Simulation summary

r²SCAN+rVV10 predicts that C12H11Br2CuN3 [P21] has a stiffness coefficient c$_{11}$ of 19.4 GPa, a stiffness coefficient c$_{12}$ of 11.9 GPa, a stiffness coefficient c$_{13}$ of 10.2 GPa, a stiffness coefficient c$_{22}$ of 13.4 GPa, a stiffness coefficient c$_{23}$ of 6.6 GPa and a stiffness coefficient c$_{33}$ of 24.6 GPa.